InAl11O17 [P63/mmc]; GGA-PBEsol; V/N: 10.8 Å³/atom
PtCuNi2Al4 [Amm2]; MACE-MPA-0 (machine-learned potential) (remark: doubtful: it relaxed to a cell whose proportions differ from the given one's by over 8%); lowest optical phonon frequency at Γ (imaginary shown as negative): 84.09 1/cm